Calculations on Mg3Zr4Al [P4/mmm] with MACE-MPA-0 (machine-learned potential) yield a volume per atom of 21 Å^3/atom.
Calculations on AlGa<sub>3</sub>P<sub>2</sub>Sb<sub>2</sub> [C2] (under biaxial strain of -3% in the (100) plane, other dimensions fixed) with GGA-PBEsol yield an E<sub>strain</sub> of 22.01 meV per atom and an average in-plane normal stress (+ tensile, − compressive) of -5.230 GPa.
With GGA-PBEsol, we obtain for Mn<sub>2</sub>B [I4/mcm] (with the lattice vectors of Co<sub>2</sub>B) a calculated energy gap of 0.0 eV. Measurements on unstrained Mn2B (phase not stated) find a band gap of 0 eV (a metal, no gap).
Calculations on BaPt<sub>3</sub> [R-3m] (-4.5% [11-20] uniaxial strain) with GGA-PBEsol yield a minimum optical phonon frequency ω<sub>min</sub> at the Γ point (imaginary modes negative) of 33.96 cm^-1.
With r2SCAN+rVV10, we obtain for PtSiS<sub>3</sub> [C2/m] a heat of formation of -0.7 eV atom⁻¹.
With PET-OMat-S (machine-learned potential), we obtain for MgCoSb [F-43m] a longitudinal sound speed in the polycrystalline material of 4.837 km/s, a polycrystalline shear wave velocity of 2.624 km/s and an elastic Debye temperature θ<sub>D</sub> of 329.3 K.
Calculations on LaNi<sub>3</sub>Cu<sub>2</sub> [P6/mmm] ((0001)-plane biaxial strain: +1.2%) with GGA-PBEsol yield a minimum optical phonon frequency ω<sub>min</sub> at the Γ point (imaginary modes negative) of 54.80 cm^-1.
With PET-OMat-S (machine-learned potential), we obtain for L21 MnFe<sub>2</sub>Si ((110)-plane biaxial strain: -1.6%) an E<sub>strain</sub> of 9.599 meV per atom and an average in-plane normal stress (+ tensile, − compressive) of -9.022 GPa.